Calculated properties

Crystal; Case; Functional; Remark; Result
free-standing HfO2(111) (cubic P-43m parent phase, thickness of 5 cation layers); bare surfaces, constrained to its original symmetry; r2SCAN+rVV10; "not checked against measurements; keeps its phase only while its symmetry is held"; "average M–O_3c bond length at the lower-vacuum-level surface 2.21 Å; mean Bader (AIM) charge per O atom bonded to 3 cations at the face whose vacuum level lies lower -1.35 e; average M–O_4c bond length at the lower-vacuum-level surface 2.18 Å; mean Bader (AIM) charge per O atom bonded to 4 cations at the face whose vacuum level lies lower -1.34 e"
freestanding ZrO2 membrane with (111) faces and 5 cation layers, derived from the polar oIII polymorph (Pca2_1); polar axis along c, 2 H2O adsorbed on each surface per 46 Å² cell; r2SCAN+rVV10; "not checked against measurements; it may have no barrier to the lower form; only metastable"; "mean cation–O bond length for 3-coordinate O on the negatively polarized surface 2.13 Å; mean Bader charge qB of oxygen with 3 cation neighbours at the negatively polarised face -1.32 e; mean cation–O bond length for 4-coordinate O on the negatively polarized surface 2.20 Å; mean Bader charge qB of oxygen with 4 cation neighbours at the negatively polarised face -1.36 e; d_avg(OH–cation) for 1-coordinate OH at the negative polar surface 2.04 Å; avg. Bader partial charge of OH (bound to 1 cation, negative polar surface) -0.65 e"
unsupported 6-cation-layer Hf0.5Zr0.5O2 (001) slab cleaved from the monoclinic P21/c phase; alternating Hf and Zr planes, 2 O replaced by NH per 27 Å² cell on each surface; r2SCAN+rVV10; "not checked against measurements; sensitive to the arrangement of H"; "average M–O_3c bond length at the lower-vacuum-level surface 2.07 Å; mean Bader (AIM) charge per O atom bonded to 3 cations at the face whose vacuum level lies lower -1.30 e"